First-principles data

According to HSE06, CoLi₂O₄Ti (C2/m) has a largest spin moment on one atom of 0.886 μB. According to PBEsol, LiO₆Os₂Rb₂ (R3̄) has a magnetic moment of 0.09 μB/atom. At the LAK level, AuSSbSe (R3m) shows a hole mass (harmonic mean over directions) of 0.565 m_e. At the PBEsol level, Br₂FNa (P4/mmm) shows a hole mass (harmonic mean over directions) of 1.124 m_e.